First-principles data

formula	space group	method	result
F6HgRh	R-3, rhombohedral	HSE06	theoretical band gap 2.15 eV
MgSbTe2I	C2/m	PET-OMAD-S (machine-learned potential)	volume 31.7 A^3/atom
alpha-CO	P213, cubic	rev-vdW-DF2	formation energy from the elements -0.38 eV per atom
ClFNa	I4/mmm, tetragonal	HSEsol	theoretical direct gap Eg,dir 3.713 eV